Simulation summary

HSE06 gives ordered CaAl₃.₅Ga₀.₅ in C222, no. 21 a calculated band gap of 0.00 eV.
r2SCAN+SOC predicts that a neutral vacant Sn site (site 5 of 5) in Sn₁₂ScLa₃ in P4/mmm, no. 123 (32 atoms/cell) has a density of states within about 0.4 eV of the Fermi level of 0.528 states/eV per atom.
PBEsol gives Cu incorporated on the Mg sublattice in ZnMgSiO₄ in Pmc2₁, no. 26 (1 in every 4 substituted) a net spin moment of the cell of 1 μB and a largest spin moment on one atom of 0.582 μB.
PBEsol gives Sr4FePtO8 in Cmmm a magnetic moment of 0.28 μB per atom.